Simulation summary

We ran r2SCAN meta-GGA on CrMn₂B₄ (chromium manganese boride) (space group Immm) and found that its formation energy from the elements is -0.4 eV per atom.